Computed values

According to r²SCAN+rVV10, Ga2Mg3Sb2TeSe2(100) in Imm2 has a specific surface energy of 0.61 J/m².
At the r²SCAN level, the (110) surface of Sc2ReAl in Fm-3m shows a specific surface energy of 1.71 J/m².
According to r²SCAN, GaInZnCo(111) in P42nm (non-spin-polarized) has a specific surface energy of 1.13 J/m².
At the r²SCAN+rVV10 level, RhNi3NaCs2Te6(0001) in R-3m (non-spin-polarized) shows a specific surface energy of 0.36 J/m².
According to r²SCAN+rVV10, the (110) surface of CuBe2AlTe4 in I-42m has a specific surface energy of 0.55 J/m².
According to r²SCAN, MoMg3O6(0001) in R3 has a specific surface energy of 0.97 J/m².
According to r²SCAN+rVV10, NO2F(201) in C2/c has a specific surface energy of 0.11 J/m².
According to r²SCAN+rVV10, MgBa3Te2S3(12-30) in P63/m has a specific surface energy of 0.48 J/m².
According to r²SCAN+rVV10, SnHgCu2Te4(123) in I-4 has a specific surface energy of 0.47 J/m².
At the r²SCAN level, the (010) surface of Na2NiF4 in Pbam shows a specific surface energy of 0.69 J/m².
According to r²SCAN, the (01-13) surface of Zr4CN3 in P3m1 has a specific surface energy of 2.12 J/m².
According to r²SCAN, Te8S(001) in C2 has a specific surface energy of 0.15 J/m².
According to r²SCAN+U, the (001) surface of Lu7BiMo4O24 in P2 has a specific surface energy of 0.98 J/m².
According to r²SCAN, NiCoFe2(103) in Pmmm has a specific surface energy of 2.33 J/m².
According to r²SCAN+D4, TiSe7(20-5) in P21/m has a specific surface energy of 0.21 J/m².
At the r²SCAN level, Ga2Zn9Na(321) in I41/amd shows a specific surface energy of 0.79 J/m².
At the r²SCAN level, Mo4Bi7YO24(1-10) in P1 shows a specific surface energy of 0.55 J/m².
According to r²SCAN, SnNiMn(311) in F-43m has a specific surface energy of 1.38 J/m².
At the r²SCAN level, the (110) surface of Heusler Co2MnSi in Fm-3m shows a specific surface energy of 2.41 J/m².
At the r²SCAN level, the (10-10) surface of KBaBi in P63/mmc shows a specific surface energy of 0.36 J/m².
At the r²SCAN level, the (0001) surface of RbKAs in R-3m shows a specific surface energy of 0.23 J/m².
At the r²SCAN+rVV10 level, TlTe(100) in Fm-3m shows a specific surface energy of 0.32 J/m².
At the r²SCAN+rVV10 level, the (41-50) surface of BaPdO3 in P63/mmc (remark: perhaps lowered by a distortion) shows a specific surface energy of 1.19 J/m².
According to r²SCAN+rVV10, ZnAs2Cl2(10-2) in P2/m has a specific surface energy of 0.43 J/m².
At the r²SCAN level, the (211) surface of willemite-II Si3N4 in I-43d (remark: may be polar) shows a specific surface energy of 3.11 J/m². Experimentally, Si3N4 (phase not stated) has a mean surface energy of 1.8 J/m² (clean powder surface).
At the r²SCAN level, V2Sr3O8(11-20) in R-3m shows a specific surface energy of 0.79 J/m².
At the r²SCAN level, Ti3Ge(221) in Cmcm shows a specific surface energy of 1.74 J/m².
According to r²SCAN, SnRb4O4(001) in P21/c has a specific surface energy of 0.28 J/m².
According to r²SCAN, the (118) surface of TiPt7BeSi in I4mm has a specific surface energy of 1.93 J/m².
According to r²SCAN, GaPtS(100) in P21/c has a specific surface energy of 0.56 J/m².
According to r²SCAN+rVV10, CdMg2Cl6(001) in C2/m has a specific surface energy of 0.10 J/m².
According to r²SCAN, V2Hg3O6(20-1) in C2/m has a specific surface energy of 0.25 J/m².